Computed values

| Formula | Case | Method | Remark | Reacting W-N distance at the transition state (shorter of two) [Å] | Reacting W-N distance at the transition state (longer of two) [Å] | Reacting W-F distance at the transition state (shorter of two) [Å] | Reacting W-F distance at the transition state (longer of two) [Å] |
|---|---|---|---|---|---|---|---|
| bare (110) face of tungsten | reaction [C2H6N]* + WF6 → F* + [C2H6N]WF5 at a full inhibitor layer of bis(dimethylamino)dimethylsilane (bound by SiMe2(NMe2)2 → SiC4H12N* + C2H6N*; 1.3 per nm²), in-plane cell area 1.48 nm² | r2SCAN+rVV10 | an unconfirmed saddle; other bonds change too | 2.21 | 3.07 | 2.01 | 3.66 |